First-principles data

Crystal & Case & Functional & Remark & Result \\
\hline
gaseous FeCl(CO)4 & name: tetracarbonylchloroiron & ωB97X-D3(BJ) & - & zero-point energy 0.945 eV \\
gaseous Zn(SH) & name: (sulfanyl)zinc & ωB97X-D3(BJ) & - & zero-point energy 0.228 eV \\
gaseous SnHCl2⁻ & singlet, anion of: dichlorohydridotin & ωB97X-D3(BJ) & - & zero-point energy 0.214 eV \\
gaseous Co(OAc)2 & name: bis(acetato)cobalt & ωB97X-D3(BJ) & - & zero-point energy 2.802 eV \\
gaseous ZnEt(SH) & name: ethyl(sulfanyl)zinc & ωB97X-D3(BJ) & - & zero-point energy 2.013 eV \\
gaseous AlMe3(OMe2) & name: (dimethyl ether)trimethylaluminium & ωB97X-D3(BJ) & - & zero-point energy 5.167 eV \\
gaseous RuF(NH2)⁻ & quartet, anion of: amidofluororuthenium & ωB97X-D3(BJ) & - & zero-point energy 0.673 eV; harmonic wavenumber of the lowest-frequency vibration 124 1/cm; highest harmonic frequency 3611 1/cm \\
gaseous BFI & name: fluoroiodoboron & ωB97X-D3(BJ) & - & zero-point energy 0.136 eV \\
gaseous SiF2Br2 & name: dibromodifluorosilane & ωB97X-D3(BJ) & - & zero-point energy 0.244 eV; harmonic wavenumber of the lowest-frequency vibration 116 1/cm; highest harmonic frequency 984 1/cm \\
gaseous TiF(NH2) & name: amidofluorotitanium & ωB97X-D3(BJ) & - & zero-point energy 0.699 eV; harmonic wavenumber of the lowest-frequency vibration 125 1/cm; highest harmonic frequency 3641 1/cm \\
gaseous Mo(NMe2)3⁺ & triplet, cation of: tris(dimethylamido)molybdenum & ωB97X-D3(BJ) & a ground state's spin is unsure & zero-point energy 6.743 eV \\
gaseous Ir(PF3) & name: (trifluorophosphine)iridium & ωB97X-D3(BJ) & - & zero-point energy 0.288 eV; harmonic wavenumber of the lowest-frequency vibration 146 1/cm; highest harmonic frequency 931 1/cm \\
gaseous P(NMe2)2⁺ & singlet, cation of: bis(dimethylamido)phosphorus & ωB97X-D3(BJ) & - & zero-point energy 4.618 eV \\
gaseous Ir(MeCp)(chd)⁺ & doublet, cation of: (1,3-cyclohexadiene)(methylcyclopentadienyl)iridium & ωB97X-D3(BJ) & - & zero-point energy 6.544 eV \\
gaseous TeMe(SiH3) & name: methyl(silyl)tellurium & ωB97X-D3(BJ) & - & zero-point energy 1.700 eV \\
gaseous Ru(N2) & name: (dinitrogen)ruthenium & ωB97X-D3(BJ) & - & zero-point energy 0.210 eV \\
gaseous GeH2(OMe2)⁺ & doublet, cation of: (dimethyl ether)dihydridogermanium & ωB97X-D3(BJ) & - & zero-point energy 2.655 eV \\
gaseous BMe2(O2CH)⁺ & doublet, cation of: (formato)dimethylborane & ωB97X-D3(BJ) & - & zero-point energy 2.727 eV \\
gaseous Hf(NMe2)(OH)2 & name: (dimethylamido)dihydroxohafnium & ωB97X-D3(BJ) & - & zero-point energy 2.902 eV \\
gaseous Bi(OH)2 & name: dihydroxobismuth & ωB97X-D3(BJ) & - & zero-point energy 0.687 eV; harmonic wavenumber of the lowest-frequency vibration 76 1/cm; highest harmonic frequency 3874 1/cm \\
gaseous WI⁻ & quintet, anion of: tungsten monoiodide & ωB97X-D3(BJ) & a ground state's spin is unsure & zero-point energy 0.010 eV; harmonic vibrational wavenumber 168 1/cm \\
gaseous SnCl4(NH3) & name: amminetetrachlorotin & ωB97X-D3(BJ) & - & zero-point energy 1.206 eV \\
gaseous RuH2(CO) & name: carbonyldihydridoruthenium & ωB97X-D3(BJ) & - & zero-point energy 0.635 eV; harmonic wavenumber of the lowest-frequency vibration 397 1/cm; highest harmonic frequency 2248 1/cm \\
gaseous nHexNH2⁺ & doublet, cation of: hexylamine & ωB97X-D3(BJ) & - & zero-point energy 5.626 eV \\
gaseous Mo(NtBu)(OH)⁻ & triplet, anion of: (tert-butylimido)(hydroxo)molybdenum & ωB97X-D3(BJ) & - & zero-point energy 3.766 eV \\
gaseous InFBr & name: bromofluoroindium & ωB97X-D3(BJ) & - & zero-point energy 0.057 eV \\
gaseous CH2SiH3⁻ & singlet, anion of: silylmethyl radical & ωB97X-D3(BJ) & - & zero-point energy 1.244 eV; harmonic wavenumber of the lowest-frequency vibration 206 1/cm; highest harmonic frequency 3154 1/cm \\
gaseous MoClI⁻ & sextet, anion of: chloroiodomolybdenum & ωB97X-D3(BJ) & - & zero-point energy 0.037 eV \\
gaseous AlF⁺ & doublet, cation of: aluminium monofluoride & ωB97X-D3(BJ) & - & zero-point energy 0.058 eV; harmonic vibrational wavenumber 940 1/cm \\
gaseous GaCl2(NMe2)⁻ & doublet, anion of: dichloro(dimethylamido)gallium & ωB97X-D3(BJ) & - & zero-point energy 2.271 eV \\
gaseous Rh(C2H4)(CO)⁻ & singlet, anion of: carbonyl(ethylene)rhodium & ωB97X-D3(BJ) & - & zero-point energy 1.636 eV \\
gaseous c-C4H8⁺ & doublet, cation of: cyclobutane & ωB97X-D3(BJ) & - & zero-point energy 2.906 eV \\